First-principles data

r2SCAN+SOC gives Na2AgInBr6 (R3) a magnitude of the valence-band spin splitting of 23 meV and a spin splitting of the conduction band of 0.00 meV.